Calculated properties

Q: What does LC-ωPBE-D3(BJ)/SMD//B3LYP-D4 with no outer waters give for the reaction [Cu(H2O)4]⁺ + C7H3NO4²⁻ ⇌ [Cu(C7H3NO4)(H2O)]⁻ + 3 H2O in aqueous solution (ligand, in any protonation state: dipicolinate) (remark: the same calculation in ωB97M-V/SMD missed its lab check; the method's mean absolute error on like measurements is 10.4 log units)?
A: The log stability constant (log₁₀ K) at 25 °C is 15.2.

Q: What does PBE0-D3(BJ)/SMD//B3LYP-D4 with 12 explicit outer waters give for the equilibrium [Cr(H2O)6]³⁺ + C10H12N2O8⁴⁻ ⇌ [Cr(C10H12N2O8)]⁻ + 6 H2O in aqueous solution (ligand, in any protonation state: ethylenediaminetetraacetate) (remark: the same calculation in ωB97M-V/SMD missed its lab check; the method's mean absolute error on like measurements is 3.3 log units)?
A: The log stability constant (log₁₀ K) at 25 °C is 39.0.

Q: What does ωB97M-V/SMD//B3LYP-D4 with no outer waters give for the formation of [Sn(C2H8N2)(C2H9N2)(OH)]²⁺ from [Sn(C2H9N2)(OH)(H2O)3]²⁺ and C2H8N2 with release of 3 H2O in aqueous solution (ligand, in any protonation state: ethylenediamine) (remark: this method missed its lab check; the method's mean absolute error on like measurements is 9.3 log units)?
A: The log stability constant (log₁₀ K) at 25 °C is 10.9 and the ΔG°_rxn(25 °C) is -62.0 kJ/mol.

Q: What does r2SCAN-D4/SMD//B3LYP-D4 with 12 explicit outer waters give for the aqueous equilibrium [Pb(C3H4N2)(H2O)5]²⁺ + C3H4N2 ⇌ [Pb(C3H4N2)2(H2O)4]²⁺ + H2O (ligand, in any protonation state: pyrazole) (remark: the same calculation in ωB97M-V/SMD missed its lab check; the method's mean absolute error on like measurements is 2.9 log units)?
A: The log stability constant (log₁₀ K) at 25 °C is -0.1.

Q: What does ωB97M-V/SMD//B3LYP-D4 with 12 explicit outer waters give for the aqueous equilibrium [Ce(H2O)8]³⁺ + C4H5NO4²⁻ ⇌ [Ce(C4H5NO4)(H2O)6]⁺ + 2 H2O (ligand, in any protonation state: L-aspartate) (remark: this method missed its lab check; the method's mean absolute error on like measurements is 2.5 log units)?
A: The log stability constant (log₁₀ K) at 25 °C is 9.1 and the ΔG°_rxn(25 °C) is -52.0 kJ/mol.

Task: estimate the ωB97M-V/SMD//B3LYP-D4 with 12 explicit outer waters result for the reaction [Pd(C3H2O4)(H2O)2] + C3H2O4²⁻ ⇌ [Pd(C3H2O4)2]²⁻ + 2 H2O in aqueous solution (ligand, in any protonation state: malonate) (remark: this method missed its lab check; the method's mean absolute error on like measurements is 2.5 log units).
Answer: log stability constant (log₁₀ K) at 25 °C 5.6 and ΔG°_rxn(25 °C) -32.0 kJ/mol

Q: What does ωB97M-V/C-PCM//B3LYP-D4 with no outer waters give for the aqueous equilibrium [Cd(SO4)(H2O)5] + SO4²⁻ ⇌ [Cd(SO4)2(H2O)4]²⁻ + H2O (ligand, in any protonation state: sulfate) (remark: the same calculation in ωB97M-V/SMD missed its lab check)?
A: The log stability constant (log₁₀ K) at 25 °C is 11.8.

Task: estimate the ωB97M-V/SMD//B3LYP-D4 with no outer waters result for the aqueous equilibrium [Cu(NO3)2(H2O)4] + NO3⁻ ⇌ [Cu(NO3)3(H2O)2]⁻ + 2 H2O (ligand, in any protonation state: nitrate) (remark: this method missed its lab check; the method's mean absolute error on like measurements is 9.3 log units).
Answer: log stability constant (log₁₀ K) at 25 °C 2.1 and ΔG°_rxn(25 °C) -11.8 kJ/mol

Q: What does r2SCAN-D4/SMD//B3LYP-D4 with 12 explicit outer waters give for [Rh(NH3)5(H2O)]^3+ + NH3 <=> [Rh(NH3)6]^3+ + H2O (aqueous) (remark: the same calculation in ωB97M-V/SMD missed its lab check; the method's mean absolute error on like measurements is 2.9 log units)?
A: The log stability constant (log₁₀ K) at 25 °C is 6.1.

Q: What does ωB97M-V/SMD//B3LYP-D4 with no outer waters give for the reaction of [Fe(C5H7O2)(H2O)4]²⁺ with C5H7O2⁻ in water to give [Fe(C5H7O2)2(H2O)2]⁺ and 2 H2O (ligand, in any protonation state: acetylacetonate) (remark: this method missed its lab check; the method's mean absolute error on like measurements is 9.3 log units)?
A: The log stability constant (log₁₀ K) at 25 °C is 21.8 and the ΔG°_rxn(25 °C) is -124.3 kJ/mol.